Computed values

Calculations on Sc₆Sb₂P (space group P-62m) with r2SCAN yield a DOS at EF with SOC of 0.71 per eV per atom.

With r2SCAN, we obtain for tantalum vanadium antimonide (Ta₅VSb₂) (space group P-4m2) an average net Bader charge per Ta atom of 0.32 e, an average net Bader charge per V atom of 0.59 e and an average net Bader charge per Sb atom of -1.10 e.